- AlO4Ta (space group P3_121): r²SCAN+rVV10 static relative permittivity 4.7
- ordered In0.5Ga1.5O3 (space group Cm): r²SCAN+rVV10 static relative permittivity 10.8
- BiB3S6 (space group P21/c): r²SCAN+rVV10 static relative permittivity 8.3
- PRhS (space group Pca2_1): r2SCAN static relative permittivity 18.0
- BaO3Ti (space group I4cm): r2SCAN static relative permittivity 102.4 [measured: BaO3Ti (P4mm): static permittivity 1700 (ceramic, 298 K)]
- LaOI (space group P4/nmm): r²SCAN+rVV10 static relative permittivity 11.9
- Bi2S4Sn (space group R-3m): r2SCAN static relative permittivity 144.3
- As6SnTc3 (space group Cmce): r²SCAN+rVV10 static relative permittivity 38.3
- cotunnite-type PbBr2 (space group Pnma): r²SCAN+rVV10 static relative permittivity 31.7 [measured: static permittivity 43.7 (radio-frequency, at wavelength 130.4 (unit not stated))]
- Rb2UTiO6 (space group R3m): r2SCAN static relative permittivity 166.8
- La4O2N2Se (space group R3m): r2SCAN static relative permittivity 31.3
- KMgAs (space group P4/nmm): r2SCAN static relative permittivity 10.6
- AlC2LiN4 (space group Pbcn): r2SCAN static relative permittivity 9.9
- ordered Zr0.5Ti0.5O2 (space group Pca2_1): r2SCAN static relative permittivity 35.9 [measured: Zr0.5Ti0.5O2 (Pbcn): static permittivity 43.1 (ceramic, cation-disordered, at 8.25 GHz)]
- sulvanite-type Cu3Se4Ta (space group P-43m): r2SCAN static relative permittivity 6.8
- AuClO (space group P2_1/c): r²SCAN+rVV10 static relative permittivity 7.7
- B16Ba7O31 (space group P1): r2SCAN static relative permittivity 6.4
- Br6CaTl4 (space group C2/m): r²SCAN+rVV10 static relative permittivity 11.0
- Br3LiSn (space group R3c): PBEsol static relative permittivity 19.9
- B6Ba2H4O13 (space group P2_1): r2SCAN static relative permittivity 7.7
- Sr7ClF13 (space group P3): r2SCAN static relative permittivity 9.1
- C2N4Th (space group I4/mmm): r2SCAN static relative permittivity 14.7
- BrClPb (space group Pnma): r²SCAN+rVV10 static relative permittivity 45.7
- rhombohedral Bi2Se3 (space group R-3m): r²SCAN+rVV10 static relative permittivity 57.9 [measured: static permittivity 113 (in the basal plane)]